Simulation summary

Nb3SiN in Cmcm, (130)-oriented surface by r2SCAN meta-GGA -> work function 4.01 eV
MoGa2 in Fddd, (311) surface by r2SCAN meta-GGA -> work function 4.39 eV
Ti3MnB4 in Pmmm, (013) surface by r2SCAN meta-GGA -> work function 4.44 eV
CeMgGa3 in I-4m2, (112)-oriented surface by r2SCAN+rVV10 -> work function 3.97 eV
SrGe2 in P-3m1, (02-21) surface by r2SCAN+rVV10 -> work function 3.61 eV
Ti6In2O in C2/m, (110)-oriented surface by r2SCAN meta-GGA -> work function 4.26 eV
LaSn2 in Cmmm, (010)-oriented surface by r2SCAN meta-GGA -> work function 3.18 eV
MnFeGa in Pnma, (001)-oriented surface by r2SCAN meta-GGA -> work function 4.17 eV
CoPd8 in I4/mmm, (211)-oriented surface by r2SCAN meta-GGA -> work function 4.73 eV
Bi2InSe4 in R-3m, (0001)-oriented surface by optB88-vdW -> work function 5.26 eV
V8Cr in I4/mmm, (301)-oriented surface by r2SCAN meta-GGA -> work function 4.81 eV
Sc4SbS3 in P63/mmc, (10-16)-oriented surface by r2SCAN meta-GGA -> work function 3.56 eV